Calculated properties

Calculations on CrGa₂S₄ in P-3m1, No. 164 (+1.5% biaxial (0001) strain at constant perpendicular cell length) with DFT-LDA yield a net moment of 0.48 μB per atom.